Formula & Case & Method & Bond length from W to the ligand's carboxyl O [Å] & Bond length from W to oxo [Å] & Bond length from W to hydroxide [Å] & Shortest bond length from W to water [Å] & Longest bond length from W to water [Å] \\
\hline
aqueous-phase [WO$_{2}$(C$_{2}$H$_{3}$O$_{2}$)(OH)(H$_{2}$O)$_{2}$] & distorted octahedral, singlet, ligand bound by 1 carboxyl O; ligand, in any protonation state: acetate & B3LYP-D4/C-PCM with no outer waters & 2.023 & 1.733 & 1.916 & 2.292 & 2.343 \\